Relaxed structures from a DFT study of these cases:
- a Si dangling bond (backed by three Si) with added SH near the interface of HfO2 on Si(001)
- a Si dangling bond (backed by three Si) near the interface of HfO2 on Si(001)

They can include metastable forms and reference structures, such as a clean host or a free molecule. Learned potentials proposed many of the starting structures, and made any amorphous part.

A periodic cell (H4Hf39O90SSi104), relaxed in r2SCAN:
238
Lattice="10.8885 0 0 0 10.8885 0 -0.3885 -0.5417 31.6355" pbc="T T T"
O 1.339 9.407 0.188
O 1.162 4.182 0.27
Si 7.635 8.447 0.389
Si 0.15 10.52 0.406
Si 5.376 10.788 0.414
Si 2.38 3.114 0.555
Si 10.834 5.22 0.649
Si 2.4 8.272 0.71
Si 5.861 4.996 0.765
Si 7.501 3.226 0.896
Si 1.211 1.364 1.693
Si 9.316 9.531 1.71
Si 6.513 1.389 1.912
Si 3.966 4.149 1.929
Si 6.687 6.859 1.902
Si 3.94 9.571 1.878
Si 9.316 4.119 2.042
Si 1.122 6.789 1.959
Si 8 0.021 3.141
Si 2.544 0.067 3.182
Si 10.738 2.659 3.193
Si 5.279 8.185 3.238
Si 10.621 8.196 3.21
Si 5.185 2.708 3.321
Si 2.573 5.486 3.271
Si 8.039 5.567 3.35
Si 1.154 9.566 4.526
Si 9.349 1.348 4.563
Si 1.204 4.062 4.564
Si 6.616 4.117 4.593
Si 3.904 6.851 4.622
Si 6.664 9.555 4.557
Si 3.853 1.36 4.659
Si 9.381 6.877 4.698
Si 5.283 0 5.936
Si 10.696 0.002 5.938
Si 7.995 2.734 5.921
Si 10.755 5.444 5.948
Si 2.514 8.209 5.93
Si 2.521 2.738 5.992
Si 5.257 5.464 5.967
Si 7.983 8.223 5.987
Si 1.156 1.366 7.312
Si 6.637 1.37 7.305
Si 3.904 4.096 7.338
Si 9.365 4.088 7.283
Si 1.203 6.813 7.324
Si 6.629 6.832 7.311
Si 3.907 9.536 7.288
Si 9.354 9.552 7.345
Si 2.547 0.009 8.636
Si 8.009 5.459 8.63
Si 7.987 0.016 8.697
Si 5.277 2.722 8.678
Si 10.704 2.734 8.666
Si 2.555 5.456 8.706
Si 5.25 8.169 8.661
Si 10.71 8.164 8.681
Si 3.886 1.351 10.023
Si 9.361 1.384 10.037
Si 1.179 4.073 10.05
Si 6.662 4.11 9.996
Si 9.354 6.784 10.038
Si 1.216 9.53 10.007
Si 6.601 9.52 10.035
Si 3.937 6.806 10.058
Si -0.13 0.018 11.354
Si 5.226 -0.011 11.393
Si 2.542 2.703 11.41
Si 8.018 2.777 11.367
Si 5.307 5.421 11.395
Si 10.72 5.434 11.419
Si 7.943 8.113 11.375
Si 2.563 8.175 11.384
Si 6.584 1.446 12.641
Si 9.358 9.513 12.6
Si 3.941 4.052 12.742
Si 1.246 6.786 12.74
Si 1.196 1.345 12.809
Si 9.369 4.081 12.812
Si 6.628 6.747 12.824
Si 3.887 9.505 12.802
Si 7.991 0.062 13.822
Si 10.691 8.159 13.968
Si 5.274 2.708 14.148
Si 2.65 5.428 14.116
Si 2.548 -0.014 14.201
Si -0.124 2.745 14.186
Si 8 5.384 14.224
Si 5.22 8.099 14.155
Si 6.692 9.6 15.16
Si 9.243 1.335 15.317
Si 9.483 6.77 15.427
Si 1.131 9.426 15.431
Si 1.322 4.096 15.537
Si 3.972 1.307 15.577
Si 6.604 4.026 15.622
Si 3.932 6.736 15.659
Si 8.122 8.342 16.435
Si 10.343 -0.278 16.551
Si 0.354 5.871 16.738
Si 1.991 7.632 16.673
Si 5.56 -0.021 16.759
Si 7.682 2.292 16.811
Si 2.926 2.958 16.907
Si 5.151 5.202 17.115
O 9.193 9.491 17.196
O 6.639 1.101 17.348
O 6.992 7.643 17.333
O 4.036 4.023 17.575
O 10.617 0.424 18.018
H 8.381 2.837 18.001
O 5.01 9.869 17.963
H 2.163 8.079 18.074
O 2.385 2.298 18.305
O 0.01 5.412 18.25
O 5.747 5.743 18.548
Hf 5.984 7.965 19.04
Hf 9.263 10.201 19.288
O 7.736 8.961 19.41
Hf 1.024 1.375 19.467
O 1.685 10.266 19.532
O 3.912 7.832 19.577
Hf 3.682 9.948 19.69
O 10.606 2.818 19.797
O 8.59 6.122 19.834
O 8.114 0.863 19.868
O 4.37 1.001 19.945
O 6 2.991 19.99
Hf 10.13 4.832 19.978
Hf 3.993 3.106 20.247
O 10.138 8.708 20.285
Hf 6.839 4.91 20.436
O 2.521 4.499 20.511
O 5.492 9.645 20.605
O 8.522 3.747 20.662
O 10.51 0.348 20.765
Hf 6.283 0.777 20.764
O 6.535 7.091 20.751
O 2.132 1.931 21.087
O 4.844 5.003 21.091
Hf 3.354 6.555 21.137
Hf 8.406 7.81 21.14
Hf 9.222 1.97 21.375
O 0.378 5.254 21.544
Hf 0.878 9.545 21.465
O 1.545 7.608 21.583
O 2.966 10.026 21.624
O 7.591 9.912 21.882
O 7.292 1.899 22.154
O 4.163 2.779 22.287
Hf 1.665 3.775 22.289
O 4.424 7.617 22.325
O 9.163 6.323 22.393
O 6.928 4.894 22.497
O 5.256 0.361 22.646
O -0.212 2.805 22.553
Hf 3.206 0.811 22.758
O 10.201 8.71 22.833
Hf 5.694 9.051 22.758
O 3.082 5.359 22.954
Hf 0.186 6.741 23.001
O 1.087 -0.267 23.237
O 7.443 7.952 23.223
O 9.277 0.723 23.301
Hf 5.07 4.459 23.265
O 2.052 2.227 23.683
Hf 8.636 9.744 23.68
Hf 6.724 1.443 24.035
Hf 7.852 6.004 23.98
Hf 0.217 1.447 24.073
O 0.888 5.006 24.059
O 1.667 7.673 24.35
O 3.275 -0.337 24.481
O 6.197 3.277 24.526
O 5.727 5.986 24.485
O 6.711 10.331 24.495
O 4.966 8.565 24.739
O 9.956 6.64 24.825
Hf 2.652 5.926 24.952
O 3.721 4.167 25.12
O 8.601 4.42 25.127
Hf 1.645 9.523 25.27
O 5.023 1.322 25.418
O 0.231 2.831 25.542
O 8.076 1.499 25.606
O 8.924 9.571 25.66
O 0.702 0.356 25.781
Hf 10.526 4.778 25.76
O 7.656 6.995 25.832
Hf 4.766 10.261 25.883
Hf 5.681 7.238 26.088
Hf 4.369 2.896 26.465
O 1.417 5.633 26.542
O 3.673 6.787 26.502
Hf 7.724 3.254 26.607
Hf 9.414 7.735 26.561
O 0.373 8.629 26.75
O 3.042 9.431 26.777
O 5.895 4.19 26.921
O 6.228 9.152 26.997
Hf 7.984 -0.169 27.184
Hf 0.42 1.789 27.343
O 2.472 2.68 27.33
O 9.665 3.357 27.347
O 9.884 5.95 27.495
O 6.919 1.66 27.71
O 9.767 0.47 27.831
O 4.454 0.349 27.855
Hf 2.29 6.711 28.091
O 6.113 6.721 28.117
O 8.882 8.868 28.18
O 1.4 0.215 28.518
O 3.626 5.33 28.738
Hf -0.095 9.709 28.692
O 4.658 2.951 28.755
O 7.765 4.317 28.766
Hf 3.136 9.97 28.784
Hf 5.669 4.919 28.874
O 6.931 -0.451 29.042
Hf 10.147 4.611 29.014
O 1.639 8.475 29.011
O 0.512 2.963 29.055
Hf 2.481 3.6 29.145
O 1.183 5.374 29.169
O 4.397 8.486 29.221
Hf 6.381 8.489 29.154
Hf 5.712 1.187 29.265
H 7.773 3.586 29.46
O 7.495 7.411 30.502
O 10.208 10.226 30.508
O 4.454 0.016 30.607
S 7.741 2.019 30.627
O 2.727 2.446 30.743
O 5.416 4.826 30.818
O 9.743 5.104 30.887
H 2.657 7.051 31.186
O 6.106 9.097 31.569

A periodic cell (H4Hf39O90SSi104), relaxed in r2SCAN:
238
Lattice="10.8885 0 0 0 10.8885 0 -0.3885 -0.5417 31.6355" pbc="T T T"
O 1.412 9.469 0.121
O 1.23 4.232 0.269
Si 7.715 8.5 0.378
Si 0.193 10.536 0.389
Si 5.544 0.02 0.491
Si 2.42 3.124 0.531
Si 0.006 5.266 0.627
Si 5.926 5.011 0.74
Si 2.48 8.342 0.66
Si 7.606 3.267 0.915
Si 1.257 1.386 1.682
Si 9.405 9.532 1.732
Si 4.029 9.63 1.843
Si 4.039 4.142 1.901
Si 1.211 6.841 1.918
Si 6.753 6.886 1.875
Si 6.665 1.437 1.992
Si 9.415 4.162 2.055
Si 8.119 0.034 3.185
Si 2.613 0.093 3.164
Si 10.807 2.678 3.204
Si 2.649 5.511 3.233
Si 5.338 8.214 3.214
Si 10.714 8.21 3.217
Si 5.273 2.753 3.336
Si 8.097 5.599 3.342
Si 1.231 9.595 4.529
Si 3.923 1.385 4.646
Si 9.437 1.374 4.597
Si 1.278 4.095 4.551
Si 6.684 4.162 4.611
Si 3.967 6.877 4.605
Si 6.726 9.572 4.554
Si 9.45 6.898 4.694
Si 5.341 0.018 5.934
Si 8.055 2.758 5.931
Si -0.073 5.461 5.946
Si 2.577 8.226 5.927
Si 10.776 0.023 5.958
Si 2.589 2.765 5.983
Si 5.313 5.502 5.974
Si 8.044 8.242 5.986
Si 1.226 1.395 7.32
Si 6.687 1.391 7.307
Si 3.959 4.124 7.339
Si 9.423 4.112 7.291
Si 1.256 6.836 7.323
Si 6.685 6.861 7.32
Si 3.963 9.555 7.292
Si 9.409 9.574 7.347
Si 2.601 0.026 8.645
Si 8.057 5.478 8.637
Si 8.034 0.035 8.7
Si 5.322 2.742 8.681
Si 10.758 2.754 8.673
Si 2.599 5.475 8.71
Si 5.299 8.192 8.672
Si 10.756 8.181 8.685
Si 3.93 1.373 10.032
Si 9.405 1.405 10.041
Si 6.703 4.129 10.003
Si 9.395 6.805 10.045
Si 1.255 9.549 10.012
Si 6.643 9.545 10.046
Si 1.222 4.096 10.061
Si 3.977 6.826 10.064
Si -0.097 0.033 11.362
Si 5.263 0.013 11.405
Si 2.579 2.719 11.421
Si 8.053 2.791 11.375
Si 5.338 5.434 11.404
Si -0.137 5.451 11.43
Si 7.976 8.128 11.384
Si 2.594 8.189 11.392
Si 9.383 9.532 12.609
Si 6.615 1.469 12.658
Si 1.225 1.363 12.818
Si 3.971 4.067 12.761
Si 9.392 4.1 12.821
Si 1.273 6.801 12.753
Si 6.654 6.761 12.833
Si 3.913 9.526 12.806
Si 8.006 0.07 13.837
Si 10.71 8.176 13.976
Si 2.665 5.433 14.134
Si 2.574 0.002 14.213
Si 5.306 2.728 14.175
Si -0.107 2.758 14.191
Si 8.014 5.393 14.241
Si 5.234 8.111 14.157
Si 6.695 9.608 15.174
Si 9.251 1.357 15.321
Si 9.492 6.789 15.433
Si 1.145 9.446 15.438
Si 3.997 1.321 15.594
Si 1.327 4.098 15.557
Si 6.618 4.053 15.67
Si 3.94 6.758 15.662
Si 8.123 8.353 16.448
Si 10.355 -0.252 16.549
Si 0.35 5.88 16.747
Si 1.992 7.644 16.677
Si 5.571 -0.021 16.789
Si 7.696 2.3 16.836
Si 2.934 2.961 16.927
Si 5.136 5.241 17.144
O 9.199 9.512 17.192
O 6.671 1.089 17.356
O 7.005 7.676 17.376
O 4.004 4.074 17.56
O 10.619 0.452 18.019
H 8.418 2.82 18.023
O 5.01 9.873 18.005
H 2.164 8.097 18.075
O 2.436 2.251 18.321
O -0.028 5.422 18.255
O 5.683 5.834 18.585
Hf 5.957 7.957 19.074
Hf 9.262 10.212 19.263
O 7.7 9.003 19.447
Hf 1.026 1.389 19.489
O 1.668 10.267 19.525
O 3.848 7.804 19.595
Hf 3.639 9.931 19.705
O 10.602 2.832 19.828
O 5.968 3.217 19.758
O 8.509 6.153 19.814
O 8.093 0.84 19.908
Hf 10.056 4.834 19.965
O 4.488 0.936 20.076
O 10.137 8.7 20.208
Hf 4.076 3.068 20.289
O 2.523 4.413 20.486
Hf 6.789 4.934 20.476
O 5.412 9.497 20.637
O 8.475 3.748 20.681
O 10.494 0.344 20.764
Hf 6.346 0.481 20.901
O 6.493 7.171 20.899
O 2.167 1.882 21.096
Hf 3.211 6.444 21.07
Hf 8.448 7.814 21.146
O 4.805 4.996 21.162
Hf 9.164 1.966 21.384
O 0.362 5.224 21.489
Hf 0.837 9.521 21.459
O 1.463 7.574 21.555
O 2.908 10.033 21.642
O 7.539 9.851 21.903
O 7.213 1.844 22.165
O 4.318 2.661 22.317
Hf 1.59 3.698 22.254
O 9.099 6.246 22.357
O 4.211 7.477 22.355
O 6.883 4.812 22.543
O -0.264 2.763 22.567
O 10.057 8.63 22.709
Hf 5.621 8.736 22.663
O 5.324 0.095 22.781
Hf 3.303 0.772 22.799
O 2.99 5.236 22.924
Hf 0.121 6.675 22.992
O 9.215 0.686 23.271
Hf 5.011 4.427 23.312
O 7.448 7.946 23.31
O 0.909 10.446 23.307
O 2.019 2.127 23.629
Hf 8.628 9.701 23.685
O 0.797 4.946 24.013
Hf 7.793 5.973 23.989
Hf 0.177 1.377 24.078
Hf 6.719 1.486 24.108
O 1.573 7.598 24.318
O 5.654 6.017 24.442
O 3.173 10.424 24.436
O 6.198 3.292 24.667
O 5.061 8.602 24.677
O 9.883 6.622 24.799
Hf 2.587 5.847 24.927
O 6.807 -0.36 24.958
O 3.68 4.115 25.094
O 8.551 4.428 25.108
O 4.787 1.345 25.176
Hf 1.542 9.453 25.236
O 0.232 2.788 25.51
O 8.198 1.636 25.582
O 9.002 9.507 25.614
Hf 10.47 4.705 25.739
O 0.675 0.318 25.788
Hf 4.731 10.292 25.778
O 7.572 6.929 25.881
Hf 5.601 7.223 26.128
O 3.585 6.756 26.449
Hf 4.368 2.859 26.483
O 1.356 5.534 26.488
Hf 7.607 3.383 26.63
Hf 9.35 7.656 26.575
O 3.023 9.345 26.698
O 0.317 8.562 26.779
Hf 7.859 -0.103 26.909
O 5.733 4.361 26.875
O 6.122 9.143 27.004
Hf 0.343 1.772 27.332
O 2.429 2.689 27.33
O 9.621 3.308 27.282
O 6.569 1.732 27.375
O 9.847 5.891 27.466
O 4.299 0.419 27.764
O 9.672 0.427 27.755
Hf 2.14 6.605 28.065
O 5.973 6.832 28.182
O 8.779 8.799 28.166
O 1.297 0.176 28.497
O 7.693 4.364 28.581
Hf -0.237 9.704 28.648
Hf 3.001 9.887 28.609
O 4.632 3.003 28.747
Hf 5.727 4.948 28.847
O 3.528 5.352 28.776
O 6.959 -0.28 28.881
Hf 9.915 4.515 28.988
O 1.607 8.411 28.971
Hf 5.565 1.196 29.136
O 0.401 2.916 29.056
Hf 2.384 3.61 29.128
O 1.034 5.311 29.121
Hf 6.449 8.613 29.114
O 4.5 8.849 29.381
S 7.835 2.147 30.495
O 7.533 7.488 30.483
O 10.14 10.23 30.515
O 2.697 2.421 30.698
O 4.735 0.333 30.796
H 8.291 0.915 30.808
O 5.459 4.814 30.803
O 9.716 5.079 30.899
H 2.729 7.107 31.143
O 6.274 9.234 31.63

A periodic cell (H4Hf39O90SSi104), relaxed in r2SCAN:
238
Lattice="10.8885 0 0 0 10.8885 0 -0.3885 -0.5417 31.6355" pbc="T T T"
O 1.343 9.437 0.179
O 1.164 4.219 0.262
Si 7.659 8.497 0.375
Si 0.147 10.54 0.394
Si 5.415 10.851 0.396
Si 2.381 3.148 0.535
Si 10.833 5.252 0.641
Si 2.41 8.304 0.694
Si 5.858 5.029 0.758
Si 7.504 3.258 0.851
Si 1.214 1.393 1.672
Si 9.329 9.559 1.719
Si 3.961 9.61 1.844
Si 6.535 1.433 1.911
Si 3.97 4.172 1.921
Si 1.13 6.822 1.947
Si 6.696 6.896 1.883
Si 9.315 4.141 2.021
Si 8.011 0.054 3.142
Si 2.555 0.094 3.159
Si 10.739 2.684 3.179
Si 5.284 8.219 3.22
Si 10.633 8.221 3.211
Si 5.194 2.74 3.317
Si 2.575 5.513 3.261
Si 8.041 5.593 3.332
Si 1.169 9.595 4.519
Si 3.859 1.384 4.647
Si 9.36 1.376 4.562
Si 1.206 4.087 4.555
Si 6.622 4.149 4.589
Si 3.91 6.881 4.61
Si 6.668 9.582 4.55
Si 9.386 6.896 4.689
Si 5.286 0.024 5.933
Si 10.707 0.027 5.935
Si 8 2.761 5.919
Si 10.757 5.465 5.945
Si 2.521 8.233 5.925
Si 2.526 2.76 5.984
Si 5.261 5.494 5.963
Si 7.987 8.245 5.98
Si 1.164 1.389 7.313
Si 6.641 1.393 7.302
Si 3.908 4.12 7.333
Si 9.37 4.111 7.286
Si 1.208 6.836 7.32
Si 6.633 6.856 7.311
Si 3.912 9.558 7.289
Si 9.36 9.573 7.339
Si 2.551 0.028 8.64
Si 8.011 5.48 8.634
Si 7.992 0.037 8.695
Si 5.279 2.745 8.677
Si 10.71 2.755 8.669
Si 2.557 5.476 8.706
Si 5.254 8.191 8.666
Si 10.713 8.185 8.68
Si 3.89 1.373 10.026
Si 9.366 1.402 10.04
Si 6.664 4.128 10.001
Si 9.357 6.804 10.041
Si 1.217 9.547 10.012
Si 6.606 9.543 10.039
Si 1.183 4.093 10.055
Si 3.94 6.823 10.062
Si -0.129 0.035 11.362
Si 5.231 0.013 11.399
Si 2.546 2.721 11.418
Si 8.02 2.793 11.373
Si 5.306 5.435 11.405
Si 10.721 5.453 11.425
Si 7.944 8.13 11.381
Si 2.564 8.189 11.391
Si 9.357 9.529 12.609
Si 6.589 1.466 12.656
Si 1.2 1.363 12.818
Si 3.944 4.065 12.761
Si 9.368 4.099 12.819
Si 1.248 6.797 12.752
Si 6.629 6.761 12.832
Si 3.89 9.525 12.804
Si 7.987 0.072 13.837
Si 10.691 8.173 13.976
Si 2.646 5.433 14.137
Si 2.556 0.003 14.211
Si 5.286 2.727 14.173
Si -0.126 2.761 14.193
Si 7.997 5.396 14.24
Si 5.216 8.113 14.158
Si 6.687 9.605 15.175
Si 9.238 1.356 15.324
Si 9.485 6.783 15.438
Si 1.133 9.442 15.433
Si 3.986 1.315 15.595
Si 1.316 4.094 15.565
Si 6.607 4.05 15.665
Si 3.929 6.757 15.666
Si 8.124 8.356 16.448
Si 10.354 -0.25 16.549
Si 1.984 7.645 16.681
Si 5.567 -0.023 16.79
Si 7.686 2.3 16.837
Si 0.346 5.877 16.757
Si 2.935 2.959 16.931
Si 5.137 5.239 17.145
O 9.199 9.515 17.196
O 6.66 1.091 17.362
O 7.012 7.675 17.38
O 4.007 4.072 17.563
O 10.638 0.445 18.023
H 8.408 2.824 18.022
O 5.019 9.868 18.01
H 2.159 8.104 18.078
O 2.451 2.246 18.33
O -0.016 5.42 18.271
O 5.695 5.824 18.588
Hf 5.977 7.948 19.081
Hf 9.286 10.203 19.269
Hf 1.047 1.382 19.496
O 7.724 8.993 19.456
O 1.692 10.263 19.538
O 3.871 7.793 19.604
Hf 3.664 9.922 19.709
O 10.631 2.83 19.844
O 5.995 3.201 19.769
O 8.534 6.144 19.822
O 8.119 0.834 19.912
Hf 10.086 4.832 19.988
O 4.511 0.927 20.083
O 10.162 8.695 20.221
Hf 4.104 3.052 20.303
O 2.559 4.402 20.5
Hf 6.818 4.924 20.476
O 5.44 9.491 20.642
O 8.504 3.739 20.69
O 10.518 0.337 20.769
Hf 6.373 0.476 20.902
O 6.519 7.158 20.899
O 2.188 1.869 21.112
Hf 3.247 6.435 21.08
Hf 8.472 7.808 21.15
O 4.84 4.982 21.176
Hf 9.196 1.957 21.393
O 0.406 5.217 21.508
Hf 0.87 9.521 21.468
O 1.501 7.571 21.562
O 2.947 10.012 21.649
O 7.565 9.851 21.913
O 7.244 1.831 22.172
O 4.345 2.646 22.334
Hf 1.627 3.688 22.268
O 9.149 6.245 22.356
O 4.249 7.465 22.366
O 6.925 4.804 22.545
O -0.231 2.757 22.581
O 10.108 8.635 22.73
Hf 5.65 8.736 22.672
O 5.346 0.089 22.793
Hf 3.31 0.749 22.814
O 3.035 5.223 22.941
Hf 0.17 6.679 22.999
O 9.259 0.672 23.274
Hf 5.056 4.413 23.317
O 7.486 7.935 23.3
O 0.984 10.479 23.297
O 2.056 2.133 23.656
Hf 8.66 9.696 23.697
O 0.848 4.944 24.034
Hf 7.846 5.967 23.982
Hf 0.212 1.372 24.089
Hf 6.734 1.451 24.105
O 1.629 7.603 24.327
O 5.709 6 24.449
O 3.219 10.417 24.467
O 6.254 3.272 24.672
O 5.098 8.601 24.684
O 9.936 6.616 24.802
Hf 2.632 5.847 24.934
O 6.877 -0.386 24.974
O 3.744 4.122 25.124
O 8.61 4.422 25.105
O 4.851 1.323 25.214
Hf 1.603 9.448 25.283
O 0.246 2.784 25.534
O 8.229 1.631 25.571
O 9.106 9.512 25.614
O 0.713 0.308 25.801
Hf 10.521 4.717 25.75
Hf 4.756 10.275 25.831
O 7.636 6.942 25.859
Hf 5.664 7.219 26.112
O 3.634 6.789 26.444
Hf 4.415 2.842 26.495
O 1.399 5.571 26.51
Hf 7.677 3.326 26.584
Hf 9.407 7.668 26.572
O 0.417 8.483 26.812
O 3.046 9.384 26.77
O 5.832 4.3 26.921
Hf 7.913 -0.157 26.955
O 6.168 9.108 27.001
Hf 0.38 1.764 27.346
O 2.484 2.694 27.317
O 9.647 3.348 27.333
O 6.677 1.7 27.446
O 9.875 5.904 27.479
O 4.382 0.414 27.776
O 9.714 0.445 27.756
Hf 2.199 6.734 28.036
O 6.085 6.771 28.144
O 8.829 8.838 28.133
O 1.348 0.21 28.508
O 7.721 4.328 28.732
O 3.575 5.393 28.722
Hf -0.161 9.716 28.669
Hf 3.109 9.965 28.733
O 4.642 2.993 28.759
O 6.947 -0.357 28.89
Hf 5.614 4.973 28.87
O 0.501 2.959 29.044
Hf 10.123 4.586 29.012
O 1.644 8.489 29.028
Hf 2.466 3.628 29.112
O 1.135 5.389 29.137
Hf 6.438 8.56 29.123
Hf 5.685 1.204 29.197
O 4.462 8.621 29.267
H 7.726 3.6 29.426
O 7.535 7.47 30.491
O 10.177 10.213 30.493
O 4.517 0.119 30.604
S 7.72 2.021 30.571
O 2.714 2.483 30.718
O 5.383 4.869 30.817
O 9.724 5.111 30.88
H 2.655 7.073 31.171
O 6.167 9.18 31.555

A periodic cell (H4Hf39O90SSi104), relaxed in r2SCAN:
238
Lattice="10.8885 0 0 0 10.8885 0 -0.3885 -0.5417 31.6355" pbc="T T T"
O 6.617 9.692 0.01
O 1.414 9.436 0.136
O 1.232 4.199 0.279
Si 7.707 8.45 0.397
Si 0.202 10.512 0.408
Si 5.515 10.843 0.504
Si 2.424 3.096 0.552
Si 0.009 5.235 0.64
Si 5.939 4.972 0.743
Si 2.475 8.304 0.679
Si 7.612 3.23 0.96
Si 1.263 1.356 1.702
Si 9.401 9.502 1.733
Si 4.045 4.118 1.909
Si 1.208 6.806 1.935
Si 6.753 6.844 1.892
Si 4.018 9.586 1.873
Si 6.649 1.39 1.993
Si 9.422 4.136 2.081
Si 8.115 0.001 3.189
Si 2.611 0.062 3.185
Si 10.813 2.649 3.22
Si 2.654 5.482 3.244
Si 5.34 8.176 3.23
Si 10.71 8.183 3.223
Si 5.271 2.719 3.341
Si 8.101 5.569 3.362
Si 1.226 9.565 4.539
Si 9.434 1.343 4.601
Si 1.284 4.067 4.561
Si 6.684 4.127 4.617
Si 3.968 6.845 4.618
Si 6.728 9.54 4.561
Si 3.924 1.357 4.657
Si 9.451 6.875 4.706
Si 5.344 -0.01 5.938
Si 8.056 2.728 5.936
Si 2.577 8.199 5.932
Si 10.772 -0.005 5.964
Si 2.592 2.738 5.992
Si -0.07 5.435 5.95
Si 5.315 5.468 5.98
Si 8.046 8.216 5.995
Si 1.225 1.369 7.322
Si 6.689 1.364 7.311
Si 3.962 4.096 7.346
Si 9.425 4.086 7.29
Si 1.258 6.809 7.327
Si 6.686 6.832 7.321
Si 3.964 9.53 7.292
Si 9.409 9.549 7.355
Si 2.604 0.002 8.642
Si 8.062 5.453 8.635
Si 8.035 0.01 8.703
Si 5.326 2.715 8.684
Si 10.758 2.729 8.672
Si 2.603 5.45 8.711
Si 5.301 8.166 8.669
Si 10.76 8.156 8.687
Si 3.932 1.348 10.029
Si 9.406 1.382 10.039
Si 6.708 4.106 9.999
Si 9.398 6.78 10.044
Si 1.259 9.527 10.008
Si 6.645 9.519 10.043
Si 1.223 4.072 10.056
Si 3.98 6.804 10.061
Si -0.092 0.012 11.355
Si 5.264 -0.015 11.4
Si 2.58 2.696 11.413
Si 8.056 2.771 11.37
Si -0.132 5.428 11.425
Si 5.344 5.415 11.396
Si 7.981 8.107 11.378
Si 2.599 8.17 11.386
Si 6.615 1.446 12.644
Si 9.389 9.512 12.6
Si 3.974 4.05 12.743
Si 1.276 6.786 12.743
Si 1.228 1.342 12.81
Si 9.399 4.077 12.814
Si 6.658 6.743 12.825
Si 3.916 9.502 12.805
Si 8.014 0.054 13.822
Si 10.716 8.158 13.969
Si 2.675 5.422 14.113
Si 2.571 -0.019 14.204
Si -0.1 2.737 14.185
Si 5.3 2.705 14.151
Si 8.023 5.376 14.225
Si 5.244 8.091 14.154
Si 6.706 9.598 15.16
Si 9.26 1.331 15.312
Si 9.496 6.772 15.422
Si 1.148 9.426 15.436
Si 1.337 4.095 15.532
Si 3.988 1.309 15.577
Si 6.622 4.025 15.628
Si 3.948 6.734 15.655
Si 8.126 8.336 16.436
Si 10.348 -0.284 16.549
Si 0.362 5.87 16.729
Si 2.005 7.627 16.669
Si 5.569 -0.022 16.758
Si 7.7 2.287 16.809
Si 2.93 2.957 16.906
Si 5.157 5.2 17.113
O 9.198 9.484 17.193
O 6.657 1.095 17.341
O 6.995 7.643 17.335
O 4.04 4.022 17.573
O 10.601 0.43 18.012
H 8.4 2.826 18
O 5.005 9.874 17.96
H 2.172 8.068 18.071
O 0.001 5.412 18.236
O 2.38 2.301 18.301
O 5.743 5.75 18.544
Hf 5.968 7.972 19.037
Hf 9.24 10.211 19.281
O 7.711 8.977 19.41
Hf 1.002 1.38 19.459
O 1.662 10.267 19.521
O 3.892 7.837 19.566
Hf 3.658 9.953 19.684
O 10.578 2.819 19.781
O 8.571 6.135 19.829
O 8.088 0.866 19.869
O 4.347 1.005 19.946
O 5.973 3.002 19.988
Hf 10.102 4.834 19.959
Hf 3.964 3.115 20.229
O 10.114 8.714 20.268
Hf 6.812 4.921 20.435
O 2.482 4.502 20.494
O 5.461 9.648 20.605
O 8.495 3.755 20.651
O 10.487 0.352 20.759
Hf 6.259 0.78 20.774
O 6.513 7.105 20.751
O 2.1 1.931 21.075
O 4.806 5.016 21.067
Hf 3.314 6.558 21.121
Hf 8.387 7.817 21.141
Hf 9.193 1.978 21.367
O 0.337 5.256 21.526
Hf 0.845 9.544 21.454
O 1.504 7.61 21.572
O 2.932 10.034 21.618
O 7.544 9.926 21.889
O 7.271 1.91 22.153
O 4.115 2.797 22.267
Hf 1.632 3.777 22.277
O 4.385 7.62 22.311
O 9.113 6.319 22.395
O -0.243 2.805 22.544
O 6.883 4.914 22.487
O 5.23 0.374 22.645
Hf 3.189 0.825 22.74
Hf 5.657 9.049 22.748
O 10.138 8.705 22.805
O 3.034 5.37 22.934
Hf 0.136 6.734 22.992
O 1.036 -0.301 23.25
Hf 5.023 4.473 23.25
O 7.403 7.963 23.231
O 9.239 0.726 23.3
O 2.017 2.216 23.663
Hf 8.596 9.746 23.678
O 0.836 5.005 24.036
Hf 7.798 6.008 23.989
Hf 0.183 1.444 24.067
Hf 6.723 1.476 24.05
O 1.61 7.672 24.337
O 3.242 -0.322 24.468
O 6.138 3.293 24.477
O 5.669 5.996 24.484
O 6.658 10.355 24.518
O 4.933 8.564 24.732
O 9.902 6.64 24.818
Hf 2.605 5.923 24.939
O 3.65 4.158 25.092
O 8.534 4.427 25.135
Hf 1.595 9.529 25.227
O 4.993 1.351 25.426
O 0.216 2.828 25.521
O 8.053 1.516 25.619
Hf 10.472 4.759 25.744
O 8.872 9.565 25.654
O 0.665 0.357 25.776
O 7.594 6.994 25.849
Hf 4.763 10.278 25.838
Hf 5.616 7.236 26.104
Hf 4.295 2.915 26.465
O 1.367 5.585 26.51
O 3.612 6.762 26.505
Hf 9.366 7.72 26.557
Hf 7.659 3.315 26.679
O 0.307 8.66 26.73
O 3.027 9.397 26.72
O 5.794 4.238 26.869
O 6.186 9.183 27.008
Hf 7.936 -0.126 27.142
Hf 0.374 1.794 27.338
O 2.404 2.679 27.349
O 9.647 3.318 27.3
O 9.85 5.934 27.48
O 6.868 1.683 27.69
O 9.724 0.449 27.841
O 4.385 0.356 27.851
Hf 2.193 6.596 28.096
O 6.009 6.78 28.15
O 8.831 8.842 28.191
O 1.346 0.182 28.514
O 7.727 4.362 28.603
O 4.639 2.961 28.734
Hf -0.161 9.689 28.679
Hf 3.044 9.892 28.657
Hf 5.755 4.903 28.842
O 3.563 5.302 28.782
O 6.948 -0.385 29.048
Hf 9.929 4.543 28.995
O 1.601 8.411 28.962
O 0.407 2.923 29.077
O 1.066 5.31 29.148
Hf 5.604 1.187 29.213
Hf 2.384 3.595 29.165
Hf 6.412 8.539 29.158
O 4.454 8.692 29.37
O 7.523 7.432 30.5
O 10.171 10.229 30.534
S 7.865 2.134 30.561
O 2.715 2.401 30.722
O 4.669 0.228 30.795
O 5.498 4.761 30.797
H 8.325 0.9 30.862
O 9.731 5.073 30.913
H 2.727 7.075 31.157
